DFT (r2SCAN) predicts that Pb2Ag5O6 in P3 has a density of 8.78 g/cm^3, a ΔE vs. competing phases of 107 meV/atom, a cohesive energy of 3.31 eV per atom and a DOS at the Fermi level of 0.29 per eV per atom. DFT (r2SCAN) predicts that BiAgBa in P6_3/mmc has a density of 7.50 g/cm^3, a ΔE vs. competing phases of -69 meV/atom, a cohesive energy of 3.19 eV per atom and a DOS at the Fermi level of 0.00 per eV per atom. r²SCAN+rVV10 predicts that AlTl4CsS4 in I-4 has a density of 6.19 g/cm^3, a ΔE vs. competing phases of 64 meV/atom and a cohesive energy of 3.44 eV per atom. LAK gives Sr2CaMgSi2 in P4/nmm a density of 2.89 g/cm^3.